Calculated properties

We ran DFT (r2SCAN) on PdCuO3 in P-1, no. 2 and found that its magnetization M is 0.00 μ_B/atom. We ran r2SCAN+rVV10 on TcCs2I4Br2 in C2/m, no. 12 and found that its 5p orbital population per Cs atom (occupied states) is 6.0, its occupied Cs 5p band center relative to the valence band maximum is -7.54 eV, its 4d orbital population per Tc atom (occupied states) is 5.5, its occupied Tc 4d band center relative to the valence band maximum is -2.98 eV, its 5p orbital population per I atom (occupied states) is 5.4 and its occupied I 5p band center relative to the valence band maximum is -1.62 eV. We ran DFT (r2SCAN) on Zn3Au5La2 in Ibam, no. 72 and found that its mean La Bader volume is 22.1 Å³, its mean Au Bader volume is 24.5 Å³ and its mean Zn Bader volume is 14.0 Å³. When Pd8AuGe2 in Immm is calculated with DFT (r2SCAN), the colour parameter L* is 82, the redness (a*) is 2, the b* is 5 and the C*ab is 5. When CoRbFr2F6 in Immm, no. 71 is calculated with r2SCAN+U, the main component Vzz of the EFG tensor at Co is 23.6 ×10²¹ V/m², the quadrupole asymmetry parameter for cobalt is 0.08, the absolute value of eQV_zz/h at the cobalt nucleus is 240 MHz and the highest nuclear quadrupole resonance frequency of cobalt is 51.3 MHz. When Mn4Li8O11 in P1, no. 1 is calculated with r2SCAN+U shifted to the HSE06 gap, the direct absorption edge (α = 1 μm⁻¹) is 3.37 eV, the theoretical onset–gap separation (E_onset − E_gap) is 0.05 eV, the direct absorption edge (α = 10 μm⁻¹) is 4.27 eV, the α_dir(589 nm) is 0.00 per μm and the maximum theoretical PV efficiency for a 0.5-micrometer-thick absorber (direct absorption only) is 1.7 %. When K2MnCr2Te6 in C2/m is calculated with r2SCAN+rVV10, the magnetization is 0.31 T and the spin polarization ratio at the Fermi level is 97 %. We ran DFT (r2SCAN) on GaIr2Mg4Si in P-6m2, no. 187 and found that its real part of the dielectric function at 633 nm is 2.6 and its imaginary part of the dielectric constant at a wavelength of 633 nm is 15. When Ga9Au2La3 in Immm, no. 71 is calculated with DFT (r2SCAN), the reflectivity for light of wavelength 450 nm is 60 %, the reflectivity for light of wavelength 550 nm is 61 %, the reflectivity for light of wavelength 633 nm is 62 % and the reflectivity for light of wavelength 650 nm is 61 %. When CsCdNpTe3 in Cmcm is calculated with r2SCAN+rVV10 shifted to the HSE06 gap, the long-wavelength refractive index is 2.54, the high-frequency dielectric constant ε∞ is 6.44, the refractive index at a wavelength of 589 nm is 2.82, the birefringence Δn at long wavelengths is 0.257, the birefringence value (Δn) at λ = 589 nm is 0.530 and the direct absorption edge (α = 1 μm⁻¹) is 1.83 eV. When Sc3Rh2Ge4 in C2/m is calculated with DFT (r2SCAN), the C44 is 50.0 GPa, the C55 is 56.8 GPa, the C66 is 73.7 GPa, the C15 is -0.6 GPa, the C25 is -6.7 GPa and the C35 is -44.0 GPa. When InZnIrRh in F-43m, no. 216 is calculated with DFT (r2SCAN), the mean Rh Bader volume is 16.6 Å³, the mean Ir Bader volume is 19.5 Å³, the mean Zn Bader volume is 10.8 Å³ and the mean In Bader volume is 13.3 Å³. We ran DFT (r2SCAN) on Cd3CaF8 in Pm-3m, no. 221 and found that its ΔEf is -2.93 eV per atom. We ran DFT (r2SCAN) on EuPbF7 in P21, no. 4 and found that its main component Vzz of the EFG tensor at Pb is -4.63 ×10²¹ V/m² and its quadrupole asymmetry parameter for lead is 0.86. We ran DFT (r2SCAN) on ZrNi2Zn in P63/mmc and found that its ΔEf is -0.43 eV per atom. We ran r2SCAN+rVV10 shifted to the HSE06 gap on C12H24N2O2 in P21/c, no. 14 and found that its long-wavelength refractive index is 1.61, its high-frequency dielectric constant ε∞ is 2.59, its refractive index at a wavelength of 589 nm is 1.62, its birefringence Δn at long wavelengths is 0.021, its birefringence value (Δn) at λ = 589 nm is 0.023 and its V-number is 69. We ran DFT (r2SCAN) on SnCu in Pnma, no. 62 and found that its colour parameter L* is 89, its redness (a*) is -3, its b* is 2 and its C*ab is 3. We ran DFT (r2SCAN) on NiIr4ZnGa2 in P4/mmm and found that its volume-normalised absorption cross-section of a small spherical particle in water over 400–700 nm is 13 μm²/μm³ and its volume-normalised absorption cross-section of a small spherical particle in water over 700–1350 nm is 4.9 μm²/μm³. When Ni9La2Ca in R3m, no. 160 is calculated with DFT (r2SCAN), the bulk modulus K is 121 GPa. We ran r2SCAN+U on Ni4Li3NaF12 in Im-3, no. 204 and found that its effective mass of electrons is 8.70 m_0. When Li2ZrF6 in P-31m is calculated with DFT (r2SCAN), the main component Vzz of the EFG tensor at Li is -0.021 ×10²¹ V/m², the quadrupole asymmetry parameter for lithium is 0.00, the absolute value of eQV_zz/h at the lithium nucleus is 0.020 MHz, the highest nuclear quadrupole resonance frequency of lithium is 0.010 MHz, the main component Vzz of the EFG tensor at Zr is -2.29 ×10²¹ V/m² and the quadrupole asymmetry parameter for zirconium is 0.00. We ran r2SCAN+rVV10 on KSn(C2O4)F in P21/c and found that its hole density-of-states effective mass is 4.6 m_0, its 300 K effective density of valence-band states NV is 2.5e+20 per cm³ and its energy separation between the two highest valence bands is 0.16 eV. We ran DFT (r2SCAN) on Ti3Ni7P4 in C2/m and found that its ΔEf is -0.87 eV per atom. We ran r2SCAN+rVV10 on Ba2AuBi5 in I4mm and found that its colour parameter L* is 81, its redness (a*) is 2, its b* is 4 and its C*ab is 4.